{"formula": "PdTeI2", "sg": "P-1, triclinic", "xc": "r2SCAN+rVV10", "elastic constant (C24) [GPa]": 4.2, "elastic constant (C25) [GPa]": -1.4, "elastic constant (C26) [GPa]": -7.3, "elastic constant (C34) [GPa]": -3.5, "elastic constant (C35) [GPa]": -5.0, "elastic constant (C36) [GPa]": -1.0}
{"formula": "Ti3ZnO", "sg": "Cmcm, orthorhombic", "xc": "DFT-r2SCAN", "elastic constant (C11) [GPa]": 287, "elastic constant (C12) [GPa]": 112, "elastic constant (C13) [GPa]": 105, "elastic constant (C22) [GPa]": 259, "elastic constant (C23) [GPa]": 89.4, "elastic constant (C33) [GPa]": 277}
{"formula": "CoRu7", "sg": "P-6m2", "xc": "DFT-r2SCAN", "elastic constant (C11) [GPa]": 540, "elastic constant (C12) [GPa]": 199, "elastic constant (C13) [GPa]": 181, "elastic constant (C33) [GPa]": 624, "elastic constant (C44) [GPa]": 160}
{"formula": "Y2Mg7", "sg": "R-3m", "xc": "DFT-r2SCAN", "elastic constant (C11) [GPa]": 79.4, "elastic constant (C12) [GPa]": 24.3, "elastic constant (C13) [GPa]": 23.8, "elastic constant (C33) [GPa]": 77.0, "elastic constant (C44) [GPa]": 28.2, "elastic constant (C14) [GPa]": 2.0}
{"formula": "Na2Zn2(C2O4)3·2H2O", "sg": "P21/c, monoclinic", "xc": "r2SCAN+rVV10", "elastic constant (C46) [GPa]": 1.8}
{"formula": "Mn2Pt5Ga", "sg": "Pbam", "xc": "DFT-r2SCAN", "elastic constant (C44) [GPa]": 92.8, "elastic constant (C55) [GPa]": 99.1, "elastic constant (C66) [GPa]": 46.4}
{"formula": "Ca3MgAu2", "sg": "Immm, orthorhombic", "xc": "DFT-r2SCAN", "elastic constant (C11) [GPa]": 54.1, "elastic constant (C12) [GPa]": 38.6, "elastic constant (C13) [GPa]": 35.4, "elastic constant (C22) [GPa]": 56.3, "elastic constant (C23) [GPa]": 29.9, "elastic constant (C33) [GPa]": 73.3}
{"formula": "Sc2Ni2In", "sg": "P4/mbm", "xc": "DFT-r2SCAN", "elastic constant (C11) [GPa]": 172, "elastic constant (C12) [GPa]": 79.5, "elastic constant (C13) [GPa]": 80.3, "elastic constant (C33) [GPa]": 142, "elastic constant (C44) [GPa]": 49.8, "elastic constant (C66) [GPa]": 51.1}
{"formula": "gallium nitride", "sg": "P42/mnm, tetragonal", "xc": "DFT-r2SCAN", "elastic constant (C11) [GPa]": 276, "elastic constant (C12) [GPa]": 126, "elastic constant (C13) [GPa]": 121, "elastic constant (C33) [GPa]": 389, "elastic constant (C44) [GPa]": 90.9, "elastic constant (C66) [GPa]": 103}
{"formula": "Ti2AlC MAX phase", "sg": "P63/mmc, hexagonal", "xc": "DFT-r2SCAN", "elastic constant (C11) [GPa]": 325, "elastic constant (C12) [GPa]": 65.7, "elastic constant (C13) [GPa]": 62.1, "elastic constant (C33) [GPa]": 293, "elastic constant (C44) [GPa]": 118}
{"formula": "C6H4BrHgNO2", "sg": "C2/c, monoclinic", "xc": "r2SCAN+rVV10", "elastic constant (C46) [GPa]": -2.0}
{"formula": "Na4UMo4O16", "sg": "I41/a, tetragonal", "xc": "r2SCAN+U", "elastic constant (C16) [GPa]": -6.5}
{"formula": "Sc5TiN6", "sg": "C2/m, monoclinic", "xc": "DFT-r2SCAN", "elastic constant (C46) [GPa]": -6.3}
{"formula": "C4H8MnN2O6", "sg": "C2/c, monoclinic", "xc": "r2SCAN+U+rVV10", "elastic constant (C46) [GPa]": -1.9}
{"formula": "SbS2", "sg": "C2/m", "xc": "r2SCAN+rVV10", "elastic constant (C11) [GPa]": 97.6, "elastic constant (C12) [GPa]": 30.7, "elastic constant (C13) [GPa]": 21.1, "elastic constant (C22) [GPa]": 85.9, "elastic constant (C23) [GPa]": 15.5, "elastic constant (C33) [GPa]": 26.9}
{"formula": "Mg2ZnSeS2", "sg": "Cmc21, orthorhombic", "xc": "DFT-r2SCAN", "elastic constant (C11) [GPa]": 93.7, "elastic constant (C12) [GPa]": 48.6, "elastic constant (C13) [GPa]": 40.3, "elastic constant (C22) [GPa]": 94.3, "elastic constant (C23) [GPa]": 41.9, "elastic constant (C33) [GPa]": 102}